First-principles data

| Crystal | Case | Method | Remark | Initial-state Zn 1s core-level binding energy shift relative to the Zn average in the defect-free film [eV] | Defect-induced initial-state shift in the Zn 1s binding energy of the same atom [eV] |
|---|---|---|---|---|---|
| amorphous In-Ga-Zn oxide (In:Ga:Zn = 1:3:6) | Zn atom (bonded to 4 O; 3.62 Å from the defect) at interstitial H (charge -1; as H on metal; nearest metals Zn at 1.7 Å, In at 1.9 Å, Zn at 2.8 Å, Zn at 2.9 Å and Zn at 3.2 Å) | DFT-r2SCAN | not checked against measurements; a learned potential made the glass; usually not the lowest form at this charge; without the cell's charged background, about 0.2 eV higher per unit of positive charge; with the core hole its sign may differ | 0.02 | -0.05 |
| a-InGaZnO (In:Ga:Zn = 5:1:6) | Zn atom (bonded to 4 O; 2.29 Å from the defect) at interstitial H (charge -1; as a hydroxyl; nearest metals Zn at 2.3 Å, Zn at 2.4 Å, Zn at 2.8 Å, Zn at 2.8 Å and In at 2.8 Å) | DFT-r2SCAN | not checked against measurements; a learned potential made the glass; it may ionize in a larger cell; metals trap two of the electrons, and in HSE06 such forms are almost never as stable as charge +1; includes a lasting rearrangement of the glass; without the cell's charged background, about 0.2 eV higher per unit of positive charge; with the core hole its sign may differ | 0.09 | -0.22 |
| amorphous InGaZnO4 | Zn atom (bonded to 4 O; 3.56 Å from the defect) at an O vacancy holding two H (charge 0; as two H on metals; the missing O was bonded to 1 In and 2 Ga; nearest metals Ga at 2.0 Å, Ga at 2.0 Å, In at 2.4 Å, Zn at 2.9 Å and Zn at 3.0 Å) | DFT-r2SCAN | not checked against measurements; a learned potential made the glass; with the core hole its sign may differ | 0.21 | 0.12 |
| amorphous In-Ga-Zn oxide (In:Ga:Zn = 2:1:2) | Zn atom (bonded to 4 O; 3.03 Å from the defect) at an O vacancy holding two H (charge 0; as two H on metals; the missing O was bonded to 1 In, 1 Ga and 2 Zn; nearest metals Zn at 2.0 Å, Zn at 2.0 Å, Ga at 2.5 Å, In at 2.8 Å and Zn at 3.1 Å) | DFT-r2SCAN | not checked against measurements; a learned potential made the glass; includes a lasting rearrangement of the glass; with the core hole its sign may differ | -0.26 | -0.12 |
| a-InGaZnO (In:Ga:Zn = 3:1:1) | Zn atom (bonded to 4 O; 2.60 Å from the defect) at interstitial H (charge +1; as a hydroxyl; nearest metals In at 2.5 Å, Zn at 2.6 Å, In at 2.8 Å, In at 2.8 Å and Zn at 2.8 Å) | DFT-r2SCAN | not checked against measurements; a learned potential made the glass; includes a lasting rearrangement of the glass; without the cell's charged background, about 0.2 eV higher per unit of positive charge; with the core hole its sign may differ | 0.04 | 0.20 |
| a-InGaZnO (In:Ga:Zn = 5:1:3) | Zn atom (neighbours O at 1.93, 1.96, 1.99 and 2.00 Å; nearest metal Zn at 2.94 Å; 2.61 Å from the defect) at interstitial H (charge +1; as a hydroxyl; nearest metals Zn at 2.6 Å, In at 2.8 Å, Zn at 2.8 Å, In at 2.9 Å and Ga at 3.0 Å) | DFT-r2SCAN | not checked against measurements; a learned potential made the glass; includes a lasting rearrangement of the glass; without the cell's charged background, about 0.2 eV higher per unit of positive charge; with the core hole its sign may differ | 0.10 | 0.41 |
| non-crystalline In-Zn oxide of metal composition In:Zn = 1:3 | Zn atom (bonded to 4 O; 3.43 Å from the defect) at an O vacancy holding one H (charge -1; as H on metal; the missing O was bonded to 4 Zn; nearest metals Zn at 1.3 Å, Zn at 1.7 Å, Zn at 1.7 Å, Zn at 2.8 Å and In at 3.3 Å) | DFT-r2SCAN | not checked against measurements; a learned potential made the glass; it may ionize in a larger cell; metals trap two of the electrons, and in HSE06 such forms are almost never as stable as charge +1; includes a lasting rearrangement of the glass; without the cell's charged background, about 0.2 eV higher per unit of positive charge; with the core hole its sign may differ | 0.27 | 0.04 |
| a-InGaZnO (In:Ga:Zn = 1:3:2) | Zn atom (bonded to 4 O; 3.52 Å from the defect) at interstitial H (charge -1; as H on metal; nearest metals Zn at 1.9 Å, In at 1.9 Å, Ga at 2.6 Å, In at 2.8 Å and Zn at 2.8 Å) | DFT-r2SCAN | not checked against measurements; a learned potential made the glass; usually not the lowest form at this charge; includes a lasting rearrangement of the glass; without the cell's charged background, about 0.2 eV higher per unit of positive charge; with the core hole its sign may differ | 0.01 | 0.11 |